Calculated properties

Compound & Theory & Remark & Result \\
\hline
F-43m ZnS(110) on Pnma Sb2S3(101), fit 2 & r²SCAN+rVV10 & - & ideal work of separation 0.293 J m⁻²; d$_{min}$ (film–substrate) 2.50 Å; interface dipole Δ 0.616 eV \\
Ni(001) coating on ilmenite-structured MgTiO$_{3}$(10$\bar{1}$4) & r²SCAN+rVV10 & this method failed a lab check: a work of adhesion's change between two substrates & ideal work of separation 1.61 J m⁻²; interfacial work of adhesion (bounded above by 2γ of the metal) 1.61 J m⁻²; equilibrium contact angle 117 degrees \\